Computed values

## Al6Sr2O11 (Pnnm)
HSE06 results
theoretical least direct gap: 5.93 eV
theoretical band gap with spin-orbit coupling: 5.93 eV

## Li2Cr2O7·2H2O (Cc)
HSE06 results
theoretical least direct gap: 4.31 eV
theoretical band gap with spin-orbit coupling: 4.30 eV

## ZrCl3 (C2/m)
HSE06 results
theoretical least direct gap: 1.47 eV
theoretical band gap with spin-orbit coupling: 1.27 eV

## TiTl2Cl5 (Pmmm)
HSE06 results
theoretical least direct gap: 2.59 eV
theoretical band gap with spin-orbit coupling: 2.57 eV

## SnCeRb2Se4 (P2/m)
r2SCAN+rVV10 results
theoretical least direct gap: 0.29 eV
theoretical band gap with spin-orbit coupling: 0.13 eV

## InLiRb2F6 (Fm-3m)
HSE06 results
theoretical least direct gap: 7.85 eV
theoretical band gap with spin-orbit coupling: 7.83 eV

## TlH3S (Pmc21)
r2SCAN+rVV10 results
theoretical least direct gap: 2.83 eV
theoretical band gap with spin-orbit coupling: 1.92 eV

## ReRb2Br5Cl (I4mm)
HSE06 results
theoretical least direct gap: 2.87 eV

## AlTlSe2 (I4/mcm)
HSE06 results
theoretical least direct gap: 1.02 eV
theoretical band gap with spin-orbit coupling: 0.79 eV
theoretical least direct gap with spin-orbit coupling: 0.83 eV

## γ-Mo4YbK5O16
HSE06 results
theoretical least direct gap: 4.67 eV

## AgLi5Cl6 (C2/m)
HSE06 results
theoretical least direct gap: 5.50 eV
theoretical band gap with spin-orbit coupling: 5.22 eV

## BaMnPO4ClF (P21/c)
HSE06 results
theoretical least direct gap: 2.57 eV